With DFT (r2SCAN), we obtain for D022 NbPd$_3$ (ε$_{biax}$ = +3% in the (110) plane, all other strains zero) a nearest-neighbor distance averaged over all atoms of 2.761 Å, a shortest Nb–neighbor distance in the first coordination shell of 2.761 Å and a maximum first-shell bond length around niobium of 2.864 Å.